Computed values

- triclinic La₂CuRuO₆ (lanthanum copper ruthenium oxide) in P1̄, #2: r2SCAN+U net magnetic moment 0.00 μB per atom
- orthorhombic Hf₃AuC (hafnium gold carbide) in Cmcm, #63: r²SCAN plasma frequency 3.04 eV, rms Fermi velocity 3.78 ×10⁵ m/s, resistivity times mean free path 20.8 ×10⁻¹⁶ Ω m², lowest plasma frequency 2.03 eV, highest plasma frequency 3.73 eV, resistivity times mean free path along best axis 14.8 ×10⁻¹⁶ Ω m²
- trigonal intermetallic LaY₂ in P3̄m1, #164: r²SCAN volume 34.9 Å³ per atom
- orthorhombic intermetallic HfCu₅Au₆ in Immm, #71: r²SCAN interband ε2 (0.5 eV) 101, interband ε2 (0.75 eV) 61, interband ε2 (1 eV) 39, interband ε2 (1.25 eV) 25, interband ε2 (1.5 eV) 22, interband ε2 (2 eV) 19